Formula & Symmetry & System & Theory & Remark & Formation energy [eV] \\
\hline
Mn4SnO8 & C2/m & neutral Mn vacancy (4-fold site), 26-atom cell, from the pure elements & SCAN & not the ground state; doubtful: it includes the strain energy of another functional's geometry & 5.74 \\